First-principles data

monoclinic Ni3PdCo4 (C2/m); PBEsol; polycrystalline longitudinal sound velocity: 6.152 km s⁻¹; transverse sound velocity v_t of the polycrystalline aggregate: 3.287 km s⁻¹; θ_D from the mean sound velocity: 491.3 K
FeCo4Ga5 (P4/mmm); PBEsol; ΔH_f: -0.30 eV atom⁻¹
trigonal ordered Ba0.5Sr0.5AgP (P-3m1), point defect Ge_P, sublattice concentration 1/8; r²SCAN; substitution energy E_sub: 1.36 eV
tetragonal Ni12Y (I4/mmm), neutral point defect O_i, 26 atoms/cell; r²SCAN; maximum host-atom displacement: 0.206 angstrom
trigonal Cu2UAs2(11-20) surface (P-3m1), 6.0 Å slab; rVV10; average DOS within approximately ±0.2 eV of the Fermi level: 0.719 states/eV per atom; DOS spin polarization near E_F: 92.78 %; largest on-site spin moment: 2.123 Bohr magnetons
tetragonal PdBa4P2 (I-42d); HSE06; calculated largest E_g near the Fermi energy: 1.074 eV; calculated HOMO-LUMO gap: 1.074 eV
C15 Co2Ti, point defect Mg_Ti, sublattice concentration 1/8; TPSS (remark: doubtful: it includes the strain energy of another functional's geometry); substitution energy E_sub: 1.14 eV
tetragonal Ir4Ru(100) surface (I4/m), 15.1 Å slab; HSE06; calculated energy band gap: 0.00 eV
tetragonal Ru3TaSi2 (P4/mmm); optB88-vdW; average DOS within approximately ±0.2 eV of the Fermi level: 0.535 states/eV per atom
tetragonal Co5Ti3B2 (P4/mbm), neutral point defect Co_B, vs. pure elements, 40 atoms/cell; r2SCAN+rVV10 (remark: doubtful); formation energy: 2.19 eV
hexagonal PbAgLa(11-20) surface (P63mc), 9.7 Å slab; r²SCAN; calculated energy band gap: 0.00 eV
tetragonal SnGaMn (I4/mmm); LDA; average DOS within approximately ±0.2 eV of the Fermi level: 0.793 states/eV per atom; DOS spin polarization near E_F: -27.65 %; largest on-site spin moment: 1.983 Bohr magnetons
SnGePt2O8 (Immm); r2SCAN+rVV10 (remark: doubtful: the cell and its end members may not have kept one structure); energy relative to the composition-weighted average of SnPtO4 and GePtO4 in their Cmmm forms: 14.58 meV per atom
Ta4W2Mo3 (P-3m1), (10-10) surface, 11.7 Å film; SevenNet-l3i5 (machine-learned potential); specific surface energy: 3.29 J/m2
monoclinic Zn2SrK2Se2S2 (Cm); PBEsol; average volume per atom: 26.1 Å³ per atom
monoclinic GaAu2Te3 (Cc); HSE06; average DOS within approximately ±0.4 eV of the Fermi level: 0.343 states/eV per atom
monoclinic ordered Hg0.4Zn0.6Se (Cm); GW (G₀W₀@HSE06); calculated largest E_g near the Fermi energy: 1.120 eV; calculated HOMO-LUMO gap: 1.120 eV
hexagonal Al2SrO4 (P63), point defect F_O (site 2 of 4), sublattice concentration 1/24; r²SCAN (remark: doubtful); total magnetization of the cell: 0.249 Bohr magnetons; largest on-site spin moment: 0.004 Bohr magnetons
pseudo-hollandite Cr5TlSe8; r2SCAN+rVV10; largest on-site spin moment: 3.067 Bohr magnetons
Sc6Ge2PTe3 (C2/m), (010) surface, 17.7 Å film; PBEsol; average DOS within approximately ±0.2 eV of the Fermi level: 0.408 states/eV per atom
triclinic Sn5GaAu4Pt2 (P1), dopants on mutually distant sites; SOGGA; average DOS within approximately ±0.4 eV of the Fermi level: 0.392 states/eV per atom
WC-type ZrTe, point defect Na_Zr, sublattice concentration 1/18; PBEsol; average DOS within approximately ±0.4 eV of the Fermi level: 0.428 states/eV per atom
cubic CuNi4Zr (F-43m), point defect Fe_Ni, sublattice concentration 1/16; r²SCAN; lattice parameter a: 6.685 angstrom; average distance from the dopant site to its 6 nearest neighbors: 2.333 angstrom; volume change per atom: 0.964 %
orthorhombic Co5IrSc6(010) surface (Cmmm), 6.6 Å slab; r2SCAN+rVV10 (remark: doubtful: it includes the strain energy of another functional's geometry); specific surface energy: 2.10 J/m2